According to PBEsol, a neutral aluminum vacancy defect in trigonal GaAlN$_2$ (P3m1) (calculated in a cell of 36 atoms) (remark: doubtful) has a net spin magnetisation per cell of 3 μ_B and a largest atomic spin magnetic moment of 0.472 μ_B.
At the PBE level, a neutral native nickel interstitial in orthorhombic Cs$_2$Ni$_3$Se$_4$ (Fmmm) (calculated in a cell of 36 atoms) (remark: doubtful: the moment doesn't fit the electron count, so bands are partly filled on this k-mesh) shows a net spin magnetisation per cell of 1.141 μ_B and a largest atomic spin magnetic moment of 0.339 μ_B.
At the rev-vdW-DF2 level, a neutral native molybdenum interstitial in orthorhombic WMo$_3$Te$_8$ (Imm2) (calculated in a cell of 24 atoms) shows a net spin magnetisation per cell of 0.006 μ_B and a largest atomic spin magnetic moment of 0.001 μ_B.
At the PBE level, a neutral silicon vacancy defect (next to 2 Ge and 2 Si) in orthorhombic GeSi$_2$ (Imm2) (calculated in a cell of 30 atoms) (remark: doubtful: the moment doesn't fit the electron count, so bands are partly filled on this k-mesh) shows a net spin magnetisation per cell of 0.530 μ_B and a largest atomic spin magnetic moment of 0.105 μ_B.
At the LDA level, I substituting for Te (site 2 of 3) in Cd2Zn3Te5 (I-4m2) (20% I) (remark: doubtful) shows a net spin magnetisation per cell of 0.000 μ_B and a largest atomic spin magnetic moment of 0.000 μ_B.
According to PBEsol, a neutral H vacancy in NaHS (P21/m) (36-atom cell) has a net spin magnetisation per cell of 0.997 μ_B and a largest atomic spin magnetic moment of 0.405 μ_B.
According to PBEsol, a copper-on-cadmium substitution in trigonal CdZn$_2$S$_3$ (P3m1) (1 out of 4) (remark: doubtful: the moment doesn't fit the electron count, so bands are partly filled on this k-mesh) has a net spin magnetisation per cell of 0.554 μ_B and a largest atomic spin magnetic moment of 0.181 μ_B.
According to PBE+U, a titanium-on-niobium substitution (3-fold site) in triclinic KLiNb$_2$O$_6$ (P1) (1 out of 6) has a net spin magnetisation per cell of 1 μ_B and a largest atomic spin magnetic moment of 0.185 μ_B.
At the r2SCAN+rVV10 level, a titanium-on-scandium substitution in trigonal ScInAlN$_3$ (P$\bar{3}$m1) (1 out of 8) (remark: doubtful: the moment doesn't fit the electron count, so bands are partly filled on this k-mesh) shows a net spin magnetisation per cell of 0.874 μ_B and a largest atomic spin magnetic moment of 0.464 μ_B.
According to mBJ, an oxygen-on-nitrogen substitution in willemite-II Si$_3$N$_4$ (1 out of 16) (remark: doubtful) has a net spin magnetisation per cell of 0.250 μ_B and a largest atomic spin magnetic moment of 0.016 μ_B.
According to LDA, V substituting for Mo in a sheet of MoSe2 (14.3% V) (remark: doubtful: the moment doesn't fit the electron count, so bands are partly filled on this k-mesh) has a net spin magnetisation per cell of 0.556 μ_B and a largest atomic spin magnetic moment of 0.277 μ_B.
According to r2SCAN, a nitrogen-on-sulfur substitution in defect chalcopyrite ZnGa$_2$S$_4$ (I$\bar{4}$) (1 out of 20) has a net spin magnetisation per cell of 1 μ_B and a largest atomic spin magnetic moment of 0.635 μ_B.